r2SCAN + spin-orbit coupling run on Zn2GeAs4 (space group Pnma, no. 62) finished: valence spin splitting = 0.00 meV, valence spin splitting coefficient α = 0.00 eV Å, conduction spin splitting = 0.00 meV, conduction spin splitting coefficient α = 0.00 eV Å
r2SCAN + spin-orbit coupling run on LiBaGaN2 (space group C2/m) finished: valence spin splitting = 0.00 meV, valence spin splitting coefficient α = 0.00 eV Å, conduction spin splitting = 0.00 meV, conduction spin splitting coefficient α = 0.00 eV Å
r2SCAN + spin-orbit coupling run on C2H4N4 (space group Cc, no. 9) finished: valence spin splitting = 1 meV, conduction spin splitting = 0.00 meV
r2SCAN + spin-orbit coupling run on Cu2SrF8 (space group C2/m, no. 12) finished: valence spin splitting = 0.00 meV, valence spin splitting coefficient α = 0.00 eV Å, conduction spin splitting = 0.00 meV, conduction spin splitting coefficient α = 0.00 eV Å
r2SCAN + spin-orbit coupling run on BaRh2P4O14 (space group P-1, no. 2) finished: valence spin splitting = 0.00 meV, valence spin splitting coefficient α = 0.00 eV Å, conduction spin splitting = 0.00 meV, conduction spin splitting coefficient α = 0.00 eV Å
r2SCAN + spin-orbit coupling run on SnSc3K3S8 (space group R-3m, no. 166) finished: valence spin splitting = 0.00 meV, valence spin splitting coefficient α = 0.00 eV Å, conduction spin splitting = 0.00 meV, conduction spin splitting coefficient α = 0.00 eV Å
r2SCAN + spin-orbit coupling run on ScTl2KCl6 (space group R-3, no. 148) finished: valence spin splitting = 0.00 meV, valence spin splitting coefficient α = 0.00 eV Å, conduction split off energy = 0.10 eV, conduction spin splitting = 0.00 meV, conduction spin splitting coefficient α = 0.00 eV Å
r2SCAN + spin-orbit coupling run on Zr2TiNi4Sb4 (space group I-42m) finished: valence spin splitting = 4 meV, valence spin splitting coefficient α = 0.17 eV Å, conduction spin splitting = 0.00 meV